Computed values

crystal; case; theory; remark; result
COOH(ads) → CO2(ads) + H(ads) on the Rh(100) surface; -; harmonic transition-state theory on r2SCAN+rVV10//rev-vdW-DF2; the same calculation in rev-vdW-DF2 missed its lab check on barriers; "log10(kf/s⁻¹) at 200 °C 3.1; log10(kf/s⁻¹) at 300 °C 5.0; log10(kf/s⁻¹) at 400 °C 6.3; log10 kb (s⁻¹ per site, unit coverages) at 300 °C 3.7"
reaction Ir(EtCp)(cod)* → Ir(cyclo[CCH2CH2CHCHCH2CH2CH])(EtCp)* + H* on Ir(211) precovered with 1.1 (EtCp) per nm²; 1.82 nm² cell, cod: 1,5-cyclooctadiene; harmonic transition-state theory on optB88-vdW//rev-vdW-DF2; "the same calculation in rev-vdW-DF2 missed its lab check on clean surfaces' barriers; the layer rearranges into a higher form than its reference, and a lower one may exist; an adsorbate's ring lies on the surface, and has nearly left its metal; the barrier may be far too high, as the path may not begin at the reactant's lowest pose; the search may have missed a lower arrangement of the layer; may be too fast, as any rise to the separated fragments isn't counted"; "log10(kf/s⁻¹) at 200 °C 4.6; log10(kf/s⁻¹) at 300 °C 6.1; log10(kf/s⁻¹) at 400 °C 7.1"